First-principles data

| Formula | Case | Functional | Result |
|---|---|---|---|
| InFI2···HI precursor complex on the gas-phase protolysis pathway to InI3 + HF | spin singlet | ωB97X-D3(BJ) | distance between the In and F atoms whose bond is broken in the reaction 1.97 Å; In-F MBO (bond broken on reaction) 0.78; distance between the H and I atoms whose bond is broken in the reaction 1.61 Å; H-I MBO (bond broken on reaction) 0.95; distance between the In and I atoms that become bonded in the reaction 2.97 Å; MBO of the In–I bond that forms in the reaction 0.37 |
| initial complex of InF3 with SiH2Cl2 on the gas-phase ligand-exchange pathway to InHF2 + SiHCl2F | spin singlet | ωB97X-D3(BJ) | distance between the In and F atoms whose bond is broken in the reaction 1.98 Å; In-F MBO (bond broken on reaction) 0.66; distance between the Si and H atoms whose bond is broken in the reaction 1.46 Å; Si-H MBO (bond broken on reaction) 0.96; distance between the In and H atoms that become bonded in the reaction 3.72 Å; MBO of the In–H bond that forms in the reaction 0.00 |
| pre-reaction complex for the gas-phase abstraction reaction InF3 + GeH3 → InF2 + GeH3F | doublet state | ωB97X-D3(BJ) | distance between the In and F atoms whose bond is broken in the reaction 1.95 Å; In-F MBO (bond broken on reaction) 0.83; distance between the Ge and F atoms that become bonded in the reaction 3.56 Å; MBO of the Ge–F bond that forms in the reaction 0.03 |
| protonolysis reaction InCl2F(g) + HCl(g) → InCl3(g) + HF(g) | - | ωB97X-D3(BJ) | reacting In-F bond length in reactant 1 1.93 Å; Mayer bond index for the In-F bond that reacts in the first reactant 0.88; q(In) (Hirshfeld, reactant 1) 0.77 e; length of the reacting H–Cl bond in the second reactant 1.28 Å; Mayer bond order (MBO) of the reactive H–Cl bond in the second reactant 0.99 |